Computed values

Task: estimate the HSE06 ΔSCF on r²SCAN geometries result for an In atom (neighbours O at 2.11, 2.14, 2.18, 2.22, 2.23 and 2.30 Å; nearest metal Zn at 3.13 Å; 2.89 Å from the defect) at interstitial H (charge +1; as a hydroxyl; nearest metals Ga at 2.3 Å, Zn at 2.5 Å, In at 2.6 Å, In at 2.9 Å and Ga at 2.9 Å) in In-Ga-Zn oxide (amorphous, 1:3:6 metal atomic ratio) (remark: not checked against measurements; a learned potential made the glass; without the cell's charged background, about 0.2 eV higher per unit of positive charge).
Answer: ΔEB(In 3d) with respect to the pristine-film In average 0.13 eV

Q: What does r²SCAN ΔSCF give for an In atom (neighbours O at 2.03, 2.10, 2.13, 2.13 and 2.30 Å; nearest metal Ga at 2.89 Å; 2.46 Å from the defect) at interstitial H (charge +1; as a hydroxyl; nearest metals In at 2.5 Å, Ga at 2.5 Å, Zn at 2.5 Å, In at 2.5 Å and In at 3.0 Å) in amorphous InGaZnO4 (remark: not checked against measurements; a learned potential made the glass; without the cell's charged background, about 0.2 eV higher per unit of positive charge)?
A: The ΔEB(In 3d) with respect to the pristine-film In average is 0.24 eV.

Task: estimate the r²SCAN ΔSCF result for interstitial hydrogen neighboring substitutional indium (H_i–In_Si) in diamond cubic silicon in Fd-3m (charge 0, atom: In with 1 H at 1.88 Å and 3 Si at 2.48 to 2.51 Å, part of the defect) (remark: such values missed their lab check, which had only other elements; one k-point can split like atoms by about 0.3 eV).
Answer: ΔEB(In 3d) relative to In_Si (q = -1) 0.97 eV, initial-state contribution to the In 3d core-level shift relative to substitutional In on the Si site in charge state -1 0.85 eV and final-state component of the In 3d CLS (vs. In_Si with q = -1) 0.12 eV

Task: estimate the r²SCAN ΔSCF result for an In atom (with a share of the trapped electrons; neighbours O at 2.07, 2.10 and 2.30 Å; nearest metal In at 2.78 Å; 3.05 Å from the defect) at an O vacancy holding one H (charge -1; as H on metal; the missing O was bonded to 3 In and 1 Zn; nearest metals Zn at 1.9 Å, In at 2.2 Å, In at 2.6 Å, In at 3.1 Å and Zn at 3.7 Å) in In-Ga-Zn oxide (amorphous, 1:1:2 metal atomic ratio) (remark: not checked against measurements; a learned potential made the glass; metals trap two of the electrons, and in HSE06 such forms are almost never as stable as charge +1; includes a lasting rearrangement of the glass; without the cell's charged background, about 0.2 eV higher per unit of positive charge).
Answer: ΔEB(In 3d) with respect to the pristine-film In average -0.08 eV

Task: estimate the r²SCAN ΔSCF result for an In atom (neighbours O at 2.04, 2.04, 2.18, 2.18 and 2.29 Å; nearest metal Zn at 2.92 Å; 2.57 Å from the defect) at interstitial H (charge +1; as a hydroxyl; nearest metals In at 2.6 Å, Ga at 2.6 Å, In at 2.7 Å, Ga at 2.8 Å and In at 2.8 Å) in amorphous In-Ga-Zn oxide (In:Ga:Zn = 2:1:1) (remark: not checked against measurements; a learned potential made the glass; without the cell's charged background, about 0.2 eV higher per unit of positive charge).
Answer: ΔEB(In 3d) with respect to the pristine-film In average 0.49 eV

Q: What does r²SCAN ΔSCF give for an In atom (neighbours O at 2.05, 2.09, 2.23, 2.23, 2.27 and 2.47 Å; nearest metal Ga at 3.23 Å) in In-Ga-Zn oxide (amorphous, 3:1:1 metal atomic ratio) (melt-quench model no. 4, without defects) (remark: not checked against measurements; a learned potential made the glass)?
A: The ΔEB(In 3d) with respect to the pristine-film In average is -0.07 eV.

Task: estimate the LAK ΔSCF on r²SCAN geometries result for an In atom (neighbours O at 2.04, 2.11, 2.11, 2.14 and 2.17 Å; nearest metal In at 3.10 Å; 2.07 Å from the defect) at an O vacancy (charge +2; the missing O was bonded to 3 In; nearest metals In at 2.1 Å, In at 2.1 Å, In at 2.3 Å, In at 3.5 Å and In at 3.6 Å) in amorphous In2O3 (a-In2O3) (remark: not checked against measurements; a learned potential made the glass; includes a lasting rearrangement of the glass; without the cell's charged background, about 0.2 eV higher per unit of positive charge).
Answer: ΔEB(In 3d) with respect to the pristine-film In average -0.19 eV

Task: estimate the LAK ΔSCF on r²SCAN geometries result for an In atom (with a share of the trapped electrons; neighbours O at 2.14, 2.18, 2.26 and 2.56 Å; nearest metal Ga at 2.63 Å; 1.39 Å from the defect) at an O vacancy (charge 0; the missing O was bonded to 1 In and 2 Ga; nearest metals In at 1.4 Å, Ga at 2.0 Å, Ga at 2.5 Å, Zn at 3.5 Å and Ga at 3.5 Å) in In-Ga-Zn oxide (amorphous, 2:3:1 metal atomic ratio) (remark: not checked against measurements; a learned potential made the glass).
Answer: ΔEB(In 3d) with respect to the pristine-film In average -0.57 eV

Task: estimate the LAK ΔSCF on r²SCAN geometries result for an In atom (with a share of the trapped electrons; neighbours O at 2.12, 2.19, 2.20, 2.23 and 2.29 Å; nearest metal Zn at 3.06 Å; 2.15 Å from the defect) at an O vacancy (charge 0; the missing O was bonded to 2 In and 1 Ga; nearest metals Ga at 1.8 Å, In at 2.1 Å, In at 2.6 Å, In at 3.1 Å and In at 3.2 Å) in In-Ga-Zn oxide (amorphous, 10:1:1 metal atomic ratio) (remark: not checked against measurements; a learned potential made the glass; it may ionize in a larger cell).
Answer: ΔEB(In 3d) with respect to the pristine-film In average -0.41 eV

Task: estimate the r²SCAN ΔSCF result for an In atom (neighbours O at 2.07, 2.13, 2.15, 2.16, 2.24 and 2.37 Å; nearest metal Zn at 2.94 Å; 2.81 Å from the defect) at interstitial H (charge +1; as a hydroxyl; nearest metals In at 2.5 Å, In at 2.6 Å, In at 2.8 Å, Ga at 3.1 Å and In at 3.1 Å) in In-Ga-Zn oxide (amorphous, 4:1:1 metal atomic ratio) (remark: not checked against measurements; a learned potential made the glass; without the cell's charged background, about 0.2 eV higher per unit of positive charge).
Answer: ΔEB(In 3d) with respect to the pristine-film In average 0.13 eV

Q: What does HSE06 ΔSCF on r²SCAN geometries give for an In atom (neighbours O at 2.07, 2.12, 2.15, 2.23 and 2.28 Å; nearest metal In at 3.28 Å; 3.01 Å from the defect) at an O vacancy (charge +2; the missing O was bonded to 3 In and 1 Zn; nearest metals Zn at 1.9 Å, In at 1.9 Å, In at 2.6 Å, In at 2.9 Å and In at 3.0 Å) in In-Ga-Zn oxide (amorphous, 3:1:2 metal atomic ratio) (remark: not checked against measurements; a learned potential made the glass; without the cell's charged background, about 0.2 eV higher per unit of positive charge)?
A: The ΔEB(In 3d) with respect to the pristine-film In average is 0.51 eV.

Q: What does r²SCAN ΔSCF give for an In atom (neighbours O at 2.11, 2.13, 2.14, 2.18, 2.22 and 2.28 Å; nearest metal In at 3.16 Å; 2.71 Å from the defect) at interstitial H (charge +1; as a hydroxyl; nearest metals In at 2.4 Å, Ga at 2.7 Å, In at 2.7 Å, In at 2.8 Å and In at 2.9 Å) in a-InGaO (In:Ga = 3:1) (remark: not checked against measurements; a learned potential made the glass; without the cell's charged background, about 0.2 eV higher per unit of positive charge)?
A: The ΔEB(In 3d) with respect to the pristine-film In average is -0.08 eV.

Q: What does LAK ΔSCF on r²SCAN geometries give for an In atom (neighbours O at 2.12, 2.13, 2.16, 2.22, 2.24 and 2.35 Å; nearest metal Ga at 3.14 Å) in In-Ga-Zn oxide (amorphous, 2:1:2 metal atomic ratio) (melt-quench model no. 2, without defects) (remark: not checked against measurements; a learned potential made the glass)?
A: The ΔEB(In 3d) with respect to the pristine-film In average is 0.11 eV.

Task: estimate the HSE06 ΔSCF on r²SCAN geometries result for an In atom (with a share of the trapped electrons; neighbours O at 2.14, 2.18 and 2.20 Å; nearest metal In at 2.84 Å; 4.04 Å from the defect) at interstitial H (charge -1; as a hydroxyl; nearest metals Zn at 2.5 Å, Zn at 2.6 Å, Zn at 2.6 Å, In at 2.9 Å and In at 2.9 Å) in In-Ga-Zn oxide (amorphous, 5:1:3 metal atomic ratio) (remark: not checked against measurements; a learned potential made the glass; metals trap two of the electrons, and in HSE06 such forms are almost never as stable as charge +1; includes a lasting rearrangement of the glass; without the cell's charged background, about 0.2 eV higher per unit of positive charge).
Answer: ΔEB(In 3d) with respect to the pristine-film In average 0.00 eV

Task: estimate the HSE06 ΔSCF on r²SCAN geometries result for an In atom (with a share of the trapped electrons; neighbours O at 2.13, 2.17 and 2.18 Å; nearest metal In at 2.87 Å; 2.81 Å from the defect) at interstitial H (charge -1; as a hydroxyl; nearest metals Zn at 2.5 Å, Ga at 2.5 Å, In at 2.7 Å, In at 2.8 Å and Ga at 3.0 Å) in In-Ga-Zn oxide (amorphous, 3:2:1 metal atomic ratio) (remark: not checked against measurements; a learned potential made the glass; metals trap two of the electrons, and in HSE06 such forms are almost never as stable as charge +1; without the cell's charged background, about 0.2 eV higher per unit of positive charge).
Answer: ΔEB(In 3d) with respect to the pristine-film In average -0.10 eV

Q: What does r²SCAN ΔSCF give for a metal with a share of the trapped electrons at interstitial H (charge -1; with two electrons trapped on metals) in In-Ga-Zn oxide (amorphous, 1:1:4 metal atomic ratio) (remark: not checked against measurements; a learned potential made the glass; without the cell's charged background, about 0.2 eV higher per unit of positive charge; some sites may ionize in a larger cell; some sites aren't minima in HSE06; some sites include a lasting rearrangement of the glass; most sites are probably less stable than at charge +1)?
A: The mean shift in In 3d core-electron binding energy (ΔCEBE) across 16 sites where the atom is indium, measured from that element's average in the defect-free film is -0.49 eV, the min. ΔBE(In 3d) (16 In sites, vs. mean In BE of the defect-free film) is -0.77 eV, the maximum ΔEB(In 3d) over 16 In-occupied sites, referenced to the mean for In in the defect-free film is -0.14 eV, the In 3d XPS binding-energy shift from the element's average in the defect-free film (mean over the 8 sites 3-fold coordinated by O) is -0.47 eV and the In 3d XPS binding-energy shift from the element's average in the defect-free film (mean over the 7 sites 4-fold coordinated by O) is -0.52 eV.

Q: What does PBEsol ΔSCF on r²SCAN geometries give for a zinc monovacancy neighboring an indium atom occupying a zinc lattice site (V_Zn–In_Zn) in B4 zinc oxide (charge -1, atom: In with 4 O at 1.99 to 2.20 Å, part of the defect) (remark: such values missed their lab check, which had only other elements)?
A: The ΔEB(In 3d) relative to In_Zn (q = +1) is -1.00 eV.

Q: What does HSE06 ΔSCF on r²SCAN geometries give for an In atom (with a share of the trapped electrons; neighbours O at 2.15, 2.19 and 2.26 Å; nearest metal In at 2.97 Å; 1.96 Å from the defect) at an O vacancy (charge 0; the missing O was bonded to 3 In and 1 Zn; nearest metals In at 2.0 Å, In at 2.4 Å, Zn at 2.6 Å, In at 2.8 Å and Zn at 3.4 Å) in amorphous In-Zn oxide (In:Zn = 1:1) (remark: not checked against measurements; a learned potential made the glass)?
A: The ΔEB(In 3d) with respect to the pristine-film In average is -0.21 eV.

Task: estimate the PBEsol ΔSCF on HSE06 geometries result for an In atom (bonded to 5 O at 2.06 to 2.38 Å; 3.8 Å from the defect's centre; 5.0 Å into the amorphous In3GaZn2O8 from the interface) at an O vacancy with added 2 H (charge +4; 2.0 Å into the amorphous In3GaZn2O8 from the interface) in a stack of amorphous In3GaZn2O8 capped with amorphous Al2O3 (remark: atoms' shifts narrowly missed their lab check; one small model of the interface; includes a wider rearrangement of the stack; the passivant doesn't stay bonded at the defect; a final state kept from drawing electrons into an empty level).
Answer: defect-induced shift in the In 3d binding energy of the same atom 1.23 eV, initial-state term of ΔEB(In 3d) relative to the same atom in the defect-free model 1.29 eV and final-state component of the In 3d CLS vs. the same atom in the defect-free cell -0.06 eV

Q: What does r²SCAN ΔSCF give for an In atom (neighbours O at 2.11, 2.13, 2.15 and 2.25 Å; H at 1.85 Å; nearest metal Ga at 3.20 Å; 1.65 Å from the defect) at an O vacancy holding one H (charge -1; as H on metal; the missing O was bonded to 4 In; nearest metals In at 1.7 Å, In at 2.2 Å, In at 2.3 Å, In at 2.6 Å and In at 3.7 Å) in amorphous In-Ga-Zn oxide (In:Ga:Zn = 5:1:6) (remark: not checked against measurements; a learned potential made the glass; it may ionize in a larger cell; metals trap two of the electrons, and in HSE06 such forms are almost never as stable as charge +1; without the cell's charged background, about 0.2 eV higher per unit of positive charge)?
A: The ΔEB(In 3d) with respect to the pristine-film In average is 0.10 eV.

Q: What does r²SCAN ΔSCF give for an In atom (with a share of the trapped electrons; neighbours O at 2.10, 2.25 and 2.25 Å; nearest metal Zn at 2.67 Å; 2.65 Å from the defect) at interstitial H (charge -1; as a hydroxyl; nearest metals Zn at 2.5 Å, In at 2.5 Å, In at 2.5 Å, In at 2.7 Å and Zn at 2.9 Å) in In-Ga-Zn oxide (amorphous, 4:2:3 metal atomic ratio) (remark: not checked against measurements; a learned potential made the glass; it may ionize in a larger cell; metals trap two of the electrons, and in HSE06 such forms are almost never as stable as charge +1; without the cell's charged background, about 0.2 eV higher per unit of positive charge)?
A: The ΔEB(In 3d) with respect to the pristine-film In average is -0.49 eV.

Q: What does LAK ΔSCF on r²SCAN geometries give for an In atom (with a share of the trapped electrons; neighbours O at 2.13, 2.14, 2.16, 2.31 and 2.61 Å; nearest metal In at 2.96 Å; 3.09 Å from the defect) at interstitial H (charge -1; as a hydroxyl; nearest metals In at 2.4 Å, In at 2.5 Å, Ga at 2.8 Å, In at 2.9 Å and In at 3.0 Å) in a-InGaO (In:Ga = 1:1) (remark: not checked against measurements; a learned potential made the glass; it may ionize in a larger cell; metals trap two of the electrons, and in HSE06 such forms are almost never as stable as charge +1; includes a lasting rearrangement of the glass; without the cell's charged background, about 0.2 eV higher per unit of positive charge)?
A: The ΔEB(In 3d) with respect to the pristine-film In average is -0.67 eV.

Task: estimate the r²SCAN ΔSCF result for an oxygen monovacancy neighboring an indium atom occupying a hafnium lattice site (V_O–In_Hf) in monoclinic hafnium oxide in P21/c (charge -1, on the O site with 3 Hf at 2.04 to 2.14 Å, atom: In with 4 O at 2.18 to 2.45 Å, part of the defect) (remark: such values missed their lab check, which had only other elements).
Answer: ΔEB(In 3d) relative to In_Hf (q = -1) -0.24 eV, initial-state contribution to the In 3d core-level shift relative to substitutional In on the Hf site in charge state -1 0.17 eV and final-state component of the In 3d CLS (vs. In_Hf with q = -1) -0.41 eV